We ran ωB97M-V//ωB97X-D3(BJ) on the gas-phase dissociative ionization e⁻ + Mn(SiH3)(CO)4 → Mn(SiH3)(CO)3 + CO⁺ + 2 e⁻ (remark: not checked against measurements; the double hybrid and the other functionals disagree; a ground state's spin is unsure) and found that its 0 K thermochemical threshold energy is 15.61 eV. When the gas-phase dissociative ionization e⁻ + InMe3(OMe2) → InMe2(OMe2) + CH3⁺ + 2 e⁻ is calculated with CCSD(T)//ωB97X-D3(BJ) (remark: not checked against measurements), the 0 K thermochemical threshold energy is 12.65 eV. We ran PBE0-D3(BJ)//ωB97X-D3(BJ) on the gas-phase dissociative electron attachment e⁻ + SbMe2(NiPr2) → SbMe2 + NiPr2⁻ (remark: not checked against measurements) and found that its 0 K thermochemical threshold energy is 1.45 eV. When the gas-phase ion-pair formation e⁻ + Sb(NMe2) → Sb⁻ + NMe2⁺ (rearranged) + e⁻ is calculated with PBE0-D3(BJ)//ωB97X-D3(BJ) (remark: not checked against measurements; a ground state's spin is unsure), the 0 K thermochemical threshold energy is 6.69 eV. We ran CCSD(T)//ωB97X-D3(BJ) on the gas-phase dissociative ionization e⁻ + GaPhCl2 → GaCl2 + Ph⁺ + 2 e⁻ (remark: not checked against measurements) and found that its 0 K thermochemical threshold energy is 12.02 eV. When dissociative electron attachment to gas-phase MgCl(NiPr2) producing MgCl⁻ and NiPr2 is calculated with ωB97M-V//ωB97X-D3(BJ) (remark: not checked against measurements), the 0 K thermochemical threshold energy is 1.51 eV. When the gas-phase ion-pair formation e⁻ + LaCl2(OEt) → LaCl2⁺ + OEt⁻ + e⁻ is calculated with r2SCAN-D4//ωB97X-D3(BJ) (remark: not checked against measurements), the 0 K thermochemical threshold energy is 9.16 eV. We ran r2SCAN-D4//ωB97X-D3(BJ) on the gas-phase dissociative ionization e⁻ + Ti(tBu)(OMe)3 → Ti(OMe)3 + tBu⁺ + 2 e⁻ (remark: not checked against measurements) and found that its 0 K thermochemical threshold energy is 8.81 eV. We ran CCSD(T)//ωB97X-D3(BJ) on the gas-phase dissociative ionization e⁻ + Hf(NH2)2(NMe2) → Hf(NH2)2 + NMe2⁺ (rearranged) + 2 e⁻ (remark: not checked against measurements; the spin-orbit correction may lower a closed shell slightly too much) and found that its 0 K thermochemical threshold energy is 9.47 eV. When the gas-phase dissociative ionization e⁻ + TaCl3(OMe) → TaCl2(OMe) + Cl⁺ + 2 e⁻ is calculated with CCSD(T)//ωB97X-D3(BJ) (remark: not checked against measurements), the 0 K thermochemical threshold energy is 17.08 eV. When the gas-phase dissociative ionization e⁻ + Se(NMe2) → Se + NMe2⁺ (rearranged) + 2 e⁻ is calculated with B2GP-PLYP-D3(BJ)//ωB97X-D3(BJ) (remark: not checked against measurements), the 0 K thermochemical threshold energy is 8.22 eV. We ran r2SCAN-D4//ωB97X-D3(BJ) on the gas-phase dissociative ionization e⁻ + NbCl4(NEtMe) → NbCl4⁺ + NEtMe + 2 e⁻ (remark: not checked against measurements) and found that its 0 K thermochemical threshold energy is 10.05 eV.